Relaxed structures from a DFT study of these cases:
- a Ga dangling bond (backed by two As and one O) with added SH near the interface of Al2O3 on cation-terminated In0.5Ga0.5As(001)
- a Ga dangling bond (backed by two As and one O) near the interface of Al2O3 on cation-terminated In0.5Ga0.5As(001)

They can include metastable forms and reference structures, such as a clean host or a free molecule. Learned potentials proposed many of the starting structures, and made any amorphous part.

A periodic cell (Al58As48Ga28H2In28O98S, charge -1, net moment 1 μB), relaxed in HSE06:
263
Lattice="11.849 0 0 0 11.7451 0 0.4268 0.5867 31.418" pbc="T T T"
In 0.455 0.116 0.022
In 6.641 5.56 0.011
Ga 9.134 3.1 0.081
O 7.847 10.632 0.12
In 11.356 6.648 0.323
In 6.037 0.169 0.366
Ga 2.549 3.47 0.647
Ga 2.913 9.188 0.86
Ga 8.915 9.308 0.871
As 7.618 1.831 1.648
As 4.27 4.971 1.616
As 10.206 4.732 1.687
As 7.454 7.556 1.799
As 1.519 1.652 1.933
As 1.474 7.546 1.863
As 10.517 10.823 1.878
As 4.426 10.665 2.006
In 5.871 3.365 2.986
Ga 8.967 0.404 3.216
In 11.791 3.271 3.218
Ga 8.821 6.145 3.249
Ga 2.955 6.151 3.301
In 5.967 9.036 3.339
In 11.878 9.188 3.341
Ga 2.991 0.367 3.405
As 4.442 1.874 4.691
As 1.585 4.676 4.734
As 7.466 4.666 4.688
As 10.261 7.625 4.702
As 7.596 10.608 4.681
As 10.236 1.851 4.77
As 4.287 7.655 4.78
As 1.656 10.587 4.827
In 5.99 0.331 6.139
In 11.862 0.352 6.184
Ga 3.011 3.252 6.172
Ga 8.854 3.272 6.204
In 5.938 6.177 6.169
In 11.867 6.189 6.18
Ga 8.921 9.123 6.155
Ga 2.997 9.128 6.271
As 7.545 7.661 7.636
As 10.287 10.586 7.643
As 1.643 1.793 7.655
As 7.543 1.775 7.687
As 4.361 4.713 7.663
As 10.266 4.722 7.656
As 1.613 7.642 7.687
As 4.399 10.62 7.662
Ga 3.01 0.321 9.11
Ga 8.935 0.301 9.114
In 5.958 3.26 9.133
In 11.881 3.255 9.109
Ga 3.002 6.175 9.112
Ga 8.921 6.201 9.1
In 5.967 9.127 9.12
In 11.866 9.126 9.123
As 4.374 1.781 10.595
As 10.316 1.759 10.593
As 1.622 4.737 10.583
As 7.575 4.738 10.587
As 4.391 7.617 10.584
As 10.302 7.628 10.599
As 1.626 10.596 10.572
As 7.579 10.573 10.594
In 6.02 0.344 12.039
Ga 2.996 3.267 12.011
Ga 8.962 3.269 12.021
Ga 2.978 9.081 11.98
Ga 8.93 9.082 12.046
In 11.905 0.298 12.086
In 6.01 6.195 12.091
In 11.908 6.189 12.095
As 4.378 10.541 13.371
As 7.606 1.845 13.504
As 1.63 1.851 13.503
As 4.39 4.693 13.498
As 10.294 10.523 13.514
As 10.342 4.678 13.558
As 7.628 7.624 13.597
As 1.643 7.681 13.564
Ga 3.058 0.306 14.762
Ga 8.976 0.332 14.904
Ga 3.037 6.157 14.942
In 5.972 9.181 14.902
In 5.951 3.234 15.006
In 11.921 3.262 15.108
Ga 9.004 6.1 15.073
In 11.796 9.036 15.07
As 1.596 10.732 16.228
As 4.511 1.496 16.333
As 7.46 10.784 16.323
As 4.498 7.595 16.379
As 10.372 1.625 16.497
As 7.627 4.573 16.527
As 1.763 4.736 16.499
As 10.391 7.462 16.681
Ga 2.904 9.081 17.413
Ga 8.771 9.128 17.504
Ga 3.082 2.932 17.628
In 6.412 6.479 17.794
In 0.417 0.524 18.02
Ga 8.876 2.856 18.003
O 1.546 8.021 18.166
In 6.111 0.412 18.278
In 0.505 6.216 18.314
O 7.389 8.184 18.39
O 1.64 2.139 18.58
O 7.885 1.503 18.918
O 4.361 3.343 18.936
H 9.636 3.762 19.014
O 2.857 10.031 19.097
O 8.792 10.164 19.129
O 3.413 6.028 19.515
O 4.378 0.707 19.584
Al 1.403 9.001 19.604
O 5.769 10.263 19.686
O 0.766 4.631 19.756
Al 4.617 4.842 19.787
O 6.1 5.843 19.777
Al 7.259 9.31 19.767
O 11.556 9.345 19.857
O 11.697 11.769 19.942
Al 1.197 2.966 20.07
Al 10.243 10.641 20.137
Al 4.088 10.797 20.15
O 11.832 6.957 20.461
Al 4.425 2.253 20.564
Al 8.079 1.467 20.737
O 11.516 2.5 20.808
O 6.333 2.195 20.879
Al 3.151 6.818 20.998
O 2.318 8.324 20.955
O 9.637 0.48 21.114
O 2.651 2.939 21.081
Al 0.513 5.514 21.241
O 7.25 8.204 21.188
Al 11.065 8.338 21.341
O 4.816 4.013 21.359
Al 6.251 6.709 21.352
O 9.643 9.528 21.409
O 8.631 3.086 21.482
Al 11.48 0.849 21.643
O 3.25 10.618 21.804
Al 10.356 3.277 21.939
Al 6.768 3.672 21.89
O 7.409 11.911 21.886
O 2.174 5.662 21.982
O 4.609 6.938 21.977
O 4.368 1.192 22.145
O 11.026 4.899 22.228
O 6.995 5.421 22.322
O 1.314 0.917 22.376
Al 3.116 4.082 22.43
O 9.963 7.377 22.467
Al 8.553 8.531 22.486
O 0.395 9.032 22.527
Al 2.21 9.249 22.48
Al 6.053 1.079 22.572
Al 9.039 11.465 22.794
Al 2.941 12.114 22.807
O 10.924 11.412 23.018
O 11.076 2.284 23.225
O 6.595 2.673 23.33
Al 10.356 6.02 23.493
O 1.663 3.735 23.603
O 2.932 8.09 23.633
O 4.211 4.769 23.659
O 8.597 9.932 23.657
Al 1.121 2.039 23.794
Al 3.85 6.557 23.797
O 7.662 7.645 23.808
Al 11.857 10.197 23.824
O 8.902 1.141 23.928
Al 7.382 5.939 24.003
O 1.836 10.307 24.073
O 9.03 5.125 24.195
O 2.859 1.282 24.344
O 6.241 12.17 24.311
O 11.822 6.328 24.451
Al 7.391 1.743 24.573
Al 1.256 5.079 24.746
O 5.305 6.775 24.755
Al 10.38 1.643 24.886
Al 8.223 8.893 25.084
Al 2.45 8.961 25.104
O 12.155 1.417 25.22
Al 5.089 4.713 25.216
O 6.866 4.771 25.21
O 11.071 9.514 25.236
O 2.701 5.912 25.262
O 6.399 9.486 25.359
O 9.531 7.507 25.53
Al 8.61 4.103 25.678
Al 11.461 7.735 25.715
O 10.312 3.328 25.756
Al 6.118 11.176 25.769
Al 3.761 1.461 25.886
O 4.655 3.06 25.879
Al 5.432 8.123 25.917
O 7.892 2.488 26.032
O 1.297 8.281 26.212
O 3.769 8.733 26.219
O 9.808 12.193 26.234
O 1.106 4.274 26.319
O 4.61 11.736 26.436
O 8.64 9.647 26.673
Al 10.332 10.467 26.698
Al 0.806 1.02 26.836
O 4.605 5.346 26.914
O 2.456 1.472 27.116
Al 11.481 3.638 27.088
Al 2.688 5.075 27.05
Al 9.426 6.63 27.057
O 11.19 6.555 27.075
O 6.619 7.441 27.083
O 12.145 11.147 27.052
O 7.003 11.981 27.107
O 8.798 5.006 27.21
Al 8.512 1.198 27.316
Al 2.642 8.068 27.605
Al 4.939 3.618 27.651
O 11.603 2.04 27.843
O 1.958 6.424 27.995
Al 7.65 8.815 28.022
Al 5.666 6.294 28.146
O 4.986 1.989 28.225
O 3.216 3.779 28.221
O 10.852 9.434 28.214
Al 5.472 12.003 28.269
O 6.355 4.538 28.44
O 4.204 7.53 28.399
O 6.056 9.682 28.414
O 8.924 2.588 28.452
Al 12.147 6.189 28.486
O 8.897 7.449 28.454
Al 0.392 10.402 28.617
Al 8.121 4.139 28.657
O 11.819 4.465 28.689
O 1.988 9.504 28.685
Al 3.186 1.917 28.769
O 9.265 11.991 28.777
O 3.785 11.845 29.083
Al 10.556 1.412 29.178
Al 5.219 8.528 29.436
Al 9.998 8.469 29.464
O 8.437 9.488 29.501
O 6.215 7.079 29.742
O 11.464 7.185 29.708
Al 3.065 10.455 29.746
O 11.753 11.753 29.699
Al 8.099 11.15 29.79
O 6.556 12.019 29.754
O 1.756 2.077 29.879
Al 0.702 3.488 30.023
O 8.524 4.652 30.299
H 5.426 3.545 30.463
O 10.94 2.632 30.557
O 4.19 9.349 30.587
S 4.577 2.666 31.021
O 1.508 4.609 31.092
O 10.391 8.802 31.2
O 2.178 10.816 31.218

A periodic cell (Al58As48Ga28H2In28O98S, charge -2), relaxed in HSE06:
263
Lattice="11.849 0 0 0 11.7451 0 0.4268 0.5867 31.418" pbc="T T T"
In 0.444 0.109 0.025
In 6.678 5.361 -0.001
Ga 9.17 3.091 0.059
O 7.851 10.639 0.119
In 11.325 6.649 0.347
In 6.036 0.174 0.362
Ga 2.517 3.511 0.689
Ga 2.909 9.181 0.875
Ga 8.874 9.29 0.91
As 7.604 1.864 1.631
As 4.151 5.09 1.639
As 10.164 4.744 1.706
As 7.357 7.59 1.792
As 1.485 1.666 1.938
As 1.423 7.581 1.893
As 10.482 10.84 1.872
As 4.413 10.684 2.014
In 5.844 3.475 2.876
Ga 8.927 0.422 3.205
In 11.761 3.294 3.224
Ga 8.753 6.21 3.227
Ga 2.978 0.403 3.402
Ga 2.839 6.144 3.354
In 5.965 9.073 3.369
In 11.844 9.236 3.35
As 4.432 1.946 4.654
As 7.427 4.698 4.672
As 10.22 7.666 4.706
As 7.56 10.662 4.721
As 10.197 1.871 4.769
As 1.5 4.688 4.808
As 4.235 7.686 4.777
As 1.638 10.624 4.836
In 5.943 0.399 6.132
In 5.894 6.209 6.147
In 11.832 0.383 6.178
Ga 2.989 3.27 6.17
Ga 8.813 3.303 6.187
In 11.799 6.234 6.209
Ga 8.886 9.16 6.16
Ga 2.972 9.154 6.275
As 7.509 7.682 7.637
As 1.618 1.814 7.663
As 7.511 1.812 7.698
As 4.334 4.742 7.667
As 10.213 4.748 7.672
As 1.581 7.673 7.7
As 10.262 10.617 7.653
As 4.371 10.66 7.665
Ga 2.982 0.345 9.115
Ga 8.908 0.333 9.111
In 5.932 3.297 9.137
In 11.853 3.285 9.099
Ga 2.974 6.201 9.11
Ga 8.876 6.227 9.108
In 5.941 9.16 9.108
In 11.839 9.158 9.129
As 4.351 1.808 10.601
As 10.294 1.788 10.597
As 1.597 4.759 10.587
As 7.545 4.763 10.61
As 4.368 7.647 10.584
As 10.274 7.654 10.604
As 1.603 10.62 10.587
As 7.556 10.597 10.596
In 5.999 0.369 12.035
Ga 2.973 3.291 12.012
Ga 8.943 3.292 12.026
Ga 2.958 9.102 11.982
Ga 8.908 9.107 12.047
In 11.882 0.327 12.088
In 5.982 6.227 12.096
In 11.884 6.213 12.092
As 4.362 10.562 13.374
As 1.614 1.871 13.51
As 7.592 1.862 13.509
As 4.369 4.715 13.502
As 10.276 10.546 13.521
As 10.327 4.7 13.565
As 7.612 7.646 13.605
As 1.625 7.698 13.568
Ga 3.044 0.325 14.765
Ga 8.963 0.355 14.911
Ga 3.019 6.175 14.946
In 5.958 9.205 14.903
In 5.936 3.255 15.002
In 11.908 3.283 15.11
Ga 8.989 6.12 15.077
In 11.78 9.054 15.068
As 1.586 10.744 16.232
As 4.508 1.508 16.331
As 7.455 10.795 16.331
As 4.49 7.612 16.378
As 10.367 1.644 16.504
As 7.614 4.587 16.531
As 1.756 4.748 16.507
As 10.385 7.474 16.685
Ga 2.895 9.093 17.412
Ga 8.768 9.137 17.508
Ga 3.083 2.942 17.628
In 6.4 6.493 17.795
In 0.411 0.535 18.025
Ga 8.87 2.873 18.008
O 1.547 8.025 18.17
In 6.113 0.423 18.277
In 0.499 6.222 18.322
O 7.386 8.192 18.394
O 1.645 2.143 18.581
O 7.893 1.506 18.917
O 4.366 3.344 18.936
H 9.621 3.785 19.02
O 2.858 10.035 19.101
O 8.798 10.166 19.136
O 3.424 6.026 19.519
O 4.382 0.705 19.58
Al 1.41 9.002 19.61
O 5.771 10.26 19.696
O 0.776 4.632 19.761
Al 4.627 4.84 19.791
O 6.107 5.844 19.777
Al 7.263 9.313 19.776
O 11.563 9.342 19.864
O 11.709 11.767 19.946
Al 1.205 2.967 20.074
Al 10.254 10.64 20.143
Al 4.094 10.796 20.153
O 11.841 6.954 20.464
Al 4.433 2.25 20.565
Al 8.091 1.459 20.736
O 11.524 2.498 20.803
O 6.342 2.186 20.874
Al 3.163 6.814 21.005
O 2.328 8.319 20.957
O 9.648 0.475 21.115
O 2.661 2.936 21.082
Al 0.524 5.512 21.248
O 7.261 8.199 21.189
Al 11.075 8.336 21.346
O 4.828 4.005 21.359
Al 6.261 6.705 21.355
O 9.65 9.525 21.414
O 8.642 3.078 21.48
Al 11.489 0.851 21.655
O 3.261 10.608 21.807
Al 10.366 3.274 21.941
Al 6.777 3.66 21.889
O 7.418 11.894 21.873
O 2.185 5.657 21.985
O 4.621 6.932 21.98
O 4.378 1.18 22.138
O 11.038 4.894 22.231
O 7.005 5.41 22.316
O 1.33 0.909 22.375
Al 3.126 4.076 22.436
O 9.976 7.371 22.467
Al 8.563 8.52 22.489
O 0.407 9.025 22.53
Al 2.22 9.241 22.485
Al 6.063 1.062 22.565
Al 9.05 11.445 22.791
Al 2.954 12.104 22.812
O 10.935 11.397 23.018
O 11.09 2.261 23.212
O 6.606 2.653 23.323
Al 10.37 6.019 23.503
O 1.674 3.726 23.603
O 2.941 8.08 23.635
O 4.223 4.758 23.661
O 8.604 9.918 23.66
Al 1.143 2.026 23.798
Al 3.858 6.546 23.811
O 7.673 7.627 23.803
Al 11.869 10.188 23.832
O 8.913 1.125 23.914
Al 7.396 5.922 23.998
O 1.85 10.299 24.073
O 9.042 5.101 24.17
O 2.878 1.278 24.343
O 6.251 12.148 24.297
O 11.842 6.315 24.452
Al 7.401 1.72 24.566
Al 1.273 5.067 24.756
O 5.316 6.762 24.76
Al 10.396 1.617 24.878
Al 8.228 8.873 25.089
Al 2.464 8.954 25.108
O 12.173 1.384 25.209
Al 5.105 4.703 25.224
O 6.882 4.75 25.196
O 11.084 9.495 25.237
O 2.719 5.9 25.267
O 6.405 9.467 25.348
O 9.552 7.479 25.513
O 10.339 3.304 25.732
Al 8.634 4.078 25.652
Al 11.481 7.721 25.721
Al 6.123 11.155 25.759
Al 3.78 1.452 25.894
O 4.678 3.047 25.877
Al 5.441 8.109 25.929
O 7.913 2.467 26.016
O 1.313 8.269 26.212
O 3.782 8.726 26.217
O 9.822 12.16 26.212
O 1.126 4.253 26.318
O 4.616 11.715 26.421
O 8.649 9.62 26.672
Al 10.34 10.442 26.707
Al 0.824 0.996 26.833
O 4.631 5.33 26.924
O 12.159 11.123 27.049
O 2.471 1.458 27.114
Al 11.495 3.618 27.084
Al 2.708 5.06 27.067
O 11.211 6.548 27.082
Al 9.447 6.615 27.053
O 6.645 7.424 27.066
O 7.012 11.96 27.087
O 8.838 4.985 27.169
Al 8.53 1.156 27.297
Al 2.657 8.054 27.613
Al 4.972 3.598 27.658
O 11.62 2.017 27.827
O 1.965 6.409 27.999
Al 7.651 8.788 28.033
O 4.999 1.961 28.215
O 3.244 3.762 28.22
Al 5.708 6.279 28.155
O 10.86 9.416 28.22
Al 5.485 11.969 28.271
O 8.975 2.539 28.401
O 6.411 4.505 28.416
O 8.913 7.438 28.443
O 4.219 7.52 28.388
O 6.05 9.669 28.407
Al 12.154 6.175 28.507
Al 8.188 4.1 28.613
Al 0.403 10.383 28.62
O 11.837 4.444 28.679
O 2 9.489 28.686
Al 3.205 1.902 28.776
O 9.281 11.951 28.758
O 3.799 11.824 29.081
Al 10.563 1.392 29.161
Al 5.233 8.5 29.451
Al 9.995 8.455 29.477
O 8.435 9.473 29.499
O 6.247 7.069 29.718
O 11.475 7.185 29.72
O 11.764 11.736 29.689
O 6.572 12.01 29.745
Al 3.075 10.439 29.754
Al 8.111 11.136 29.795
O 1.772 2.059 29.871
Al 0.712 3.464 30.02
O 8.749 4.62 30.167
H 5.433 3.579 30.534
O 10.973 2.584 30.553
O 4.193 9.329 30.596
S 4.559 2.692 31.04
O 1.487 4.602 31.086
O 10.361 8.792 31.217
O 2.182 10.813 31.217
